Al5As3P2 (R3m); r2SCAN meta-GGA; mean atomic volume 21.9 A^3/atom
double perovskite K2LiAlH6, pressurized to 1.5 GPa; r2SCAN meta-GGA (remark: without LO-TO splitting); ω_max(Γ) 1554 cm⁻¹
Ni7Cu (No. 225); HSE06 hybrid DFT; spin polarization near EF -18.38 %; largest single-site spin moment (m_max) 1.114 μ_B
Ti4Ni4In2SbP (No. 82); DFT (PBEsol); lowest optical phonon frequency at Γ (imaginary shown as negative) 101.8 cm⁻¹